{"compound": "Sn₄SSe₇", "system": "Bi-on-Se substitution (site 7 of 7) in a sheet, 1 of 21 replaced", "method": "GGA-PBEsol", "remark": "doubtful", "work function [eV]": 5.5}
{"compound": "FePdNi4", "space_group": "C2/m", "system": "(110) surface, 12.8 Å film", "method": "r²SCAN", "mean distance to the nearest neighbour [Å]": 2.444, "distance between the film's outermost nuclei [Å]": 11.58, "shortest distance between two atoms [Å]": 2.347}
{"compound": "(010) ScCoTiSi₂ surface", "space_group": "#12", "system": "5.8 Å thick", "method": "r²SCAN", "work function [eV]": 4.1}
{"compound": "(112̄0) CaIrGaAl surface", "space_group": "#160", "system": "17.1 Å thick", "method": "HSE", "remark": "doubtful: it includes the strain energy of another functional's geometry", "surface energy [J/m2]": 1.3}
{"compound": "Ga₄Al₄Se₇S", "space_group": "#156", "system": "neutral Se-on-Ga antisite (site 1 of 4), relative to the pure elements, supercell of 48 atoms", "method": "r2SCAN+D3(BJ)", "defect formation energy [eV]": 2.6}
{"compound": "YIrO₄", "space_group": "#14", "system": "P-on-O substitution (site 1 of 4), 1 of 32 replaced", "method": "r²SCAN", "substitution energy [eV]": 2.6}
{"compound": "Ca₂GaAl₂", "space_group": "#12", "system": "neutral vacancy on the Ca sublattice (15-fold site), 30 atoms per supercell", "method": "PBEsol+D3", "density of states within about 0.4 eV of the Fermi level [states/eV per atom]": 0.513}
{"compound": "Ba₅Sr₅Mg₂", "space_group": "#12", "system": "neutral vacancy on the Ba sublattice (next to 4 Ba and 8 Sr), 36 atoms per supercell", "method": "HSE12", "density of states within about 0.4 eV of the Fermi level [states/eV per atom]": 1.060}
{"compound": "GaF₃", "space_group": "#167", "method": "HSE", "computed widest gap near the Fermi level [eV]": 7.740, "computed gap between filled and empty levels [eV]": 7.740, "observed": "band gap = 9.8 eV"}
{"compound": "(100) Ga₃Al₂P₅ surface", "space_group": "#44", "system": "7.7 Å thick", "method": "LDA", "remark": "doubtful: it includes the strain energy of another functional's geometry", "surface energy [J/m2]": 1.0}
{"compound": "(001) AmI₂ surface", "space_group": "#14", "system": "15.2 Å thick", "method": "HSE", "largest spin moment on one atom [μB]": 6.731}
{"compound": "Cd₅ZnS₂Te₄", "space_group": "#1", "system": "I-on-Te substitution (site 3 of 4), 1 of 8 replaced", "method": "LDA", "remark": "doubtful: it includes the strain energy of another functional's geometry", "substitution energy [eV]": 0.4}
{"compound": "HfVGa", "system": "(100)-cut slab, ca. 9 Å thick, in the ordered crystal's own setting", "method": "optB86b-vdW", "density of states within about 0.2 eV of the Fermi level [states/eV per atom]": 1.083}
{"compound": "Mn₂Fe₂PtNi", "space_group": "#38", "method": "GGA-PBEsol", "remark": "doubtful", "density of states within about 0.4 eV of the Fermi level [states/eV per atom]": 1.149, "spin polarisation near the Fermi level [%]": -9.30, "largest spin moment on one atom [μB]": 2.246}
{"compound": "(010) Na₃HoCl₆ surface", "space_group": "#14", "system": "7.2 Å thick", "method": "HLE17", "electron affinity [eV]": 7.7}
{"compound": "YMnGeO₅", "space_group": "#2", "system": "neutral vacancy on the Y sublattice, 32 atoms per supercell", "method": "GGA-PBEsol", "net spin moment of the cell [μB]": 1, "largest spin moment on one atom [μB]": 2.765}
{"compound": "Mn₈CoNi₃Al₄", "space_group": "#215", "method": "r²SCAN", "remark": "doubtful: it includes the strain energy of another functional's geometry", "energy of formation [eV/atom]": -0.1}
{"compound": "Ba2PbBr3I3", "space_group": "P-62m", "method": "GGA-PBEsol", "mean electronic relative permittivity": 5.476, "long-wavelength refractive index (mean over directions)": 2.340}
{"compound": "K2UO4", "space_group": "Cmmm", "system": "Nb substituting for U, 25% Nb", "method": "r²SCAN", "computed widest gap near the Fermi level [eV]": 2.017, "computed gap between filled and empty levels [eV]": 0.235}
{"compound": "Tl₂O₆BrCl", "space_group": "#160", "method": "WC", "remark": "doubtful: it includes the strain energy of another functional's geometry", "energy of mixing from TlO3Cl and TlO3Br in the R3m structure [meV/atom]": 5.448}
{"compound": "ScZrSnC", "space_group": "P-3m1", "method": "SOGGA", "density of states within about 0.4 eV of the Fermi level [states/eV per atom]": 0.389}
{"compound": "(110) Ta₃Si surface", "space_group": "#82", "system": "14.4 Å thick", "method": "r²SCAN", "density of states within about 0.2 eV of the Fermi level [states/eV per atom]": 0.673}
{"compound": "(110) Pd₄AuSn surface", "space_group": "#12", "system": "14.2 Å thick", "method": "r2SCAN+D3(BJ)-ATM", "surface energy [J/m2]": 1.8}
{"compound": "Mg2Ir3Zn3", "space_group": "Amm2", "system": "(010) surface, 17.8 Å film", "method": "SCAN+rVV10", "remark": "doubtful: it includes the strain energy of another functional's geometry", "surface energy [J/m2]": 1.8}
{"compound": "VTe₅", "space_group": "#63", "method": "HSE06+D3(BJ)", "remark": "doubtful: it includes the strain energy of another functional's geometry", "energy of formation [eV/atom]": -0.2}
{"compound": "Sn₄CdHg₃Se₈", "space_group": "#160", "method": "r2SCAN+D3(BJ)", "mean electron mass [m_e]": 0.46}
{"compound": "L12 VCo₃", "system": "Nb-on-Co substitution, dopant: Nb, 16.7%", "method": "HSE12", "density of states within about 0.4 eV of the Fermi level [states/eV per atom]": 0.386}
{"compound": "VTaO₄", "space_group": "#12", "system": "neutral vacancy on the O sublattice (site 2 of 4), 36 atoms per supercell", "method": "r2SCAN+rVV10", "net spin moment of the cell [μB]": 14, "largest spin moment on one atom [μB]": 1.895}
{"compound": "hexagonal WSi₂", "space_group": "#180", "system": "Sb-on-Si substitution, 1 of 18 replaced", "method": "MS0", "remark": "doubtful: it includes the strain energy of another functional's geometry", "substitution energy [eV]": 3.0}
{"compound": "(010) MgRhSi₂ surface", "space_group": "#63", "system": "8.9 Å thick", "method": "HSE12s", "density of states within about 0.2 eV of the Fermi level [states/eV per atom]": 0.279}
{"compound": "BaSrScTiO₆", "space_group": "#216", "method": "r²SCAN", "volume [Å³/atom]": 13}
{"compound": "Sr3Zn2Al7", "space_group": "C2/m", "system": "neutral Sr vacancy (16-fold site), 36-atom cell, from the pure elements", "method": "r²SCAN", "defect formation energy [eV]": 2.1}